Simulation summary

orthorhombic copper thiophosphate (Cu3PS4) in Pmn21, strained +6.75% in shear between [100] and [001] | PBEsol | energy relative to the unstrained cell 8.255 meV/atom | shear stress 2.318 GPa
BaCu2SnSe4 in Ama2, -2% biaxial strain in the (001) plane | MACE-MPA-0 (machine-learned potential) | energy relative to the unstrained cell 4.615 meV/atom | mean in-plane stress, positive in tension -1.392 GPa
Ba2ZrPbO6 in P4/mmm, +1.5% uniaxial strain along [001] | PW91 | energy relative to the unstrained cell 2.302 meV/atom | uniaxial stress, positive in tension 3.012 GPa
Fe2CoNiB4 in Pm, +2% biaxial strain in the (010) plane | PBEsol (remark: doubtful) | energy relative to the unstrained cell 7.334 meV/atom